* K2Ra2BaO4 (R-3m), (0001) surface: r2SCAN semilocal ionization energy 1.08 eV, electron affinity χ from a semilocal functional -1.48 eV
* AlGeSbO6 (P42nm), (110) surface: r2SCAN+rVV10 semilocal ionization energy 8.32 eV, electron affinity χ from a semilocal functional 5.50 eV
* ZnS (zinc sulphide) (Cmcm), (010)-oriented surface: r2SCAN+rVV10 semilocal ionization energy 6.38 eV, electron affinity χ from a semilocal functional 3.79 eV [experiment: ZnS (phase not stated): ionisation energy 7.5 eV (photothreshold), electron affinity 3.9 eV (300 K)]
* NiV2O6 (nickel metavanadate) (C2/m), (20-1)-oriented surface: r2SCAN+rVV10 semilocal ionization energy 8.95 eV, electron affinity χ from a semilocal functional 7.03 eV
* (10-1)-oriented La2MgSiN4 surface (P2_1/m): r2SCAN+rVV10 semilocal ionization energy 2.91 eV, electron affinity χ from a semilocal functional 1.47 eV
* (100)-oriented ZnSbAsO6 surface (P4_2nm): r2SCAN+rVV10 semilocal ionization energy 8.44 eV, electron affinity χ from a semilocal functional 7.06 eV
* (0001)-oriented InNHF surface (P-3m1): r2SCAN+rVV10 semilocal ionization energy 7.04 eV, electron affinity χ from a semilocal functional 5.19 eV
* MgCO3 (magnesium carbonate) (Pnma), (001)-oriented surface, atoms: as cut: r2SCAN+rVV10 semilocal ionization energy 9.23 eV, electron affinity χ from a semilocal functional 4.08 eV